crystal & space group & system & functional & mean distance to the nearest neighbour [Å] & distance between the film's outermost nuclei [Å] & shortest distance between two atoms [Å] \\
\hline
rhombohedral AlInTe₃(0001) surface & R-3, #148 & t_film = 6.5 Å & DFT-PBEsol & 2.759 & 3.417 & 2.743 \\
B2 AuLu(110) surface & - & t_film = 5.0 Å & DFT-PBE & 2.903 & 2.407 & 2.903 \\
PtPb & P63/mmc & (10-10) surface, 15.2 Å film & DFT-PBE & 2.809 & 13.77 & 2.736 \\
orthorhombic Ge₂RbRu₂(010) surface & Fddd, #70 & t_film = 5.3 Å & DFT-PBE & 2.649 & 4.713 & 2.389 \\